Simulation summary

Task: estimate the DFT-PBEsol result for a (010)-cut slab of Mn1 Pd1 Te4 (film thickness ca. 8 Å, Miller–Bravais indices {11-20} in the hexagonal parent, Cd substitution at the outermost Mn positions).
Answer: density of states within about 0.2 eV of the Fermi level 0.500 states/eV per atom and largest spin moment on one atom 2.656 μB

Q: What does DFT (r2SCAN) give for the (10-10) surface of Mn3Ni [P63/mmc] (4.3 Å film)?
A: The density of states within about 0.2 eV of the Fermi level is 1.057 states/eV per atom.

Task: estimate the DFT-PBEsol result for the (11-20) surface of MnFe3Co3 [R3m] (3.7 Å film) (remark: doubtful).
Answer: density of states within about 0.2 eV of the Fermi level 1.180 states/eV per atom, spin polarisation near the Fermi level -55.06 % and largest spin moment on one atom 3.465 μB

Q: What does HISS give for Al1 In2 Zr1 [I4/mmm, No. 139]?
A: The density of states within about 0.2 eV of the Fermi level is 0.263 states/eV per atom and the mean Fermi velocity is 8.278 10⁵ m/s.